Task: estimate the ωB97M-V//PBE0-D3(BJ) result for the gas-phase reaction Al(iPr-amd)I2 → Al(CH3)I2 + CH3CH(CH3)NCNCH(CH3)CH3 (iPr-amd: N,N'-diisopropylacetamidinate) (remark: not checked against measurements).
Answer: heat of reaction, ΔH, at 298 K 289.2 kJ/mol

Task: estimate the PBE0-D3(BJ)//ωB97X-D3(BJ) result for the gas-phase protolysis IrH(CO)4 + CH3OH → Ir(CH3O)(CO)4 + H2 (remark: the same calculation in ωB97M-V missed its lab check on transition metals' reaction enthalpies).
Answer: reaction enthalpy ΔH_r (298 K) 111.7 kJ/mol

Task: estimate the CCSD(T)//PBE0-D3(BJ) result for the gas-phase reaction SiH2(NEt2)2 → Si(NEt2)2 + H2.
Answer: ΔrH(298 K) 137.2 kJ/mol

Q: What does ωB97M(2)//PBE0-D3(BJ) give for the gas-phase reaction Sn(tBu)(NMe2)3 → SnH(NMe2)3 + Me2C=CH2 (remark: not checked against measurements)?
A: The ΔrH(298 K) is 91.6 kJ/mol.

Q: What does r²SCAN-D4//PBE0-D3(BJ) give for the gas-phase reaction Sn(tBu)(NMe2)3 + NH3 → Sn(tBu)(NH2)(NMe2)2 + HNMe2 (remark: not checked against measurements)?
A: The ΔrH(298 K) is -2.4 kJ/mol.

Q: What does r²SCAN-D4//ωB97X-D3(BJ) give for the formation of Ta(SiCl3)Cl4 from TaCl5 and SiCl2 via gas-phase insertion (remark: the same calculation in ωB97M-V missed its lab check on transition metals' reaction enthalpies)?
A: The reaction enthalpy ΔH_r (298 K) is -117.7 kJ/mol.

Q: What does ωB97M-V//PBE0-D3(BJ) give for the gas-phase reaction Zn(C2H5)F → ZnF + C2H5 (remark: not checked against measurements)?
A: The heat of reaction, ΔH, at 298 K is 294.1 kJ/mol.

Task: estimate the r²SCAN-D4//PBE0-D3(BJ) result for the gas-phase reaction ReO3Me + HF → ReO3F + CH4 (remark: not checked against measurements).
Answer: ΔrH(298 K) -76.3 kJ/mol